First-principles data

hydroxylated α-quartz SiO2(0001) (9.7 geminal silanols/nm²), etch step (*O)SiCl3 + HCl(g) → *OH + SiCl4(g) (HCl breaking the last Si-O back bond; once the site has reacted with 1 HCl), computational cell spanning 1.44 nm² in the surface plane
functional: r²SCAN+rVV10
remark: charges from the smooth valence density
Bader charge on the reacting O in the TS: -1.54 e
Bader charge on the reacting Si in the TS: 2.93 e
Bader charge on the reacting Cl in the TS: -0.54 e
Bader charge on the reacting H in the TS: 0.52 e

bare monoclinic ZrO2(-111), reaction WF5* → WF4* + F* (further dissociation; following WF6 → WF5* + F*; the grafted W is bonded to two O of the surface), cell cross-section 1.33 nm² parallel to the surface
functional: r²SCAN+rVV10
Bader charge on the reacting O atom in the transition state: -1.22 e
Bader charge on the reacting W atom in the transition state: 3.19 e
Bader charge on the reacting F atom in the transition state: -0.73 e

hydroxylated In2O3 (bixbyite) (111), 3.4 bridging OH/nm^2, reaction O-H* + MgCp2 → O-Mg(C5H5)* + CpH (first ligand exchange), cell cross-section 1.78 nm² parallel to the surface
functional: r²SCAN+rVV10
Bader charge on the reacting O atom in the transition state: -1.31 e
Bader charge on the reacting H atom in the transition state: 0.38 e
Bader charge on the reacting Mg atom in the transition state: 1.73 e

amorphous Al2O3 with 7.2 × 10¹⁴ F atoms/cm², etch step HBr(g) → Br (on 1 Al) + H (on 1 O), with the surface's O-Al and O-Al parted (HBr splitting its H-Br bond, starting over Al and O), computational cell spanning 1.11 nm² in the surface plane
functional: r²SCAN+rVV10
remark: one patch of a glass that a learned potential made; the surface is metastable, as it has a lower form; charges from the smooth valence density
Bader charge on the reacting O in the TS: -1.57 e
Bader charge on the reacting Al in the TS: 2.51 e
Bader charge on the reacting Br in the TS: -0.43 e
Bader charge on the reacting H in the TS: 0.37 e